Simulation summary

tetragonal (P42/nmc) ZrO2 with Mg on 6.25% of the cation sites and W on 6.25% of the cation sites (stress-free, one quasi-random Zr28Mg2W2O64 cell) was studied in HSE06 on r²SCAN+rVV10 geometries (remark: not checked against measurements; the tetragonal cell is distorted, and is tetragonal only on average), where its highest filled level relative to the polar Pca21 phase's (aligned at the anions) equals -0.14 eV and its lowest empty level relative to the polar Pca21 phase's (aligned at the anions) equals 0.20 eV. [Fe(C6H6O7)(H2O)3] (solvent: water) (octahedral, quintet, ligand bound by 1 alcohol OH and 2 carboxyl O, protonated at carboxyl O and coordinated alcohol O; ligand, in any protonation state: citrate) was studied in ωB97M-V/SMD//B3LYP-D4 with no outer waters, where its HOMO energy equals -8.492 eV, its LUMO energy (may be a diffuse state) equals 0.509 eV, its continuum solvation energy equals -321.5 kJ/mol and its dipole moment equals 30.60 D. Within DFT (LDA), a one-layer AgGaP2S6 sheet adopting the CuInP2S6 structure (after relaxation of an initially polar structure) (remark: not checked against measurements; it has no polar well) is found to have a lattice constant of 5.947 Å, a thickness between its outer atomic planes of 3.24 Å and an electrostatic potential step (vacuum above minus below) of -0.001 V. Within r²SCAN+rVV10 on rev-vdW-DF2 geometries, an ordered monolayer of the carboxylic acid C8H8O2 (R-COOH → RCOO* + H*, R = benzyl, H* on a surface anion) on adsorbate-free GaN(10-10) (areal density 2.43 nm⁻², 2-molecule supercell) (remark: this kind of calculation missed its lab check; such changes were mostly too negative) is found to have a change in work function on coating (the step in the vacuum level, with no band bending) of -1.25 eV.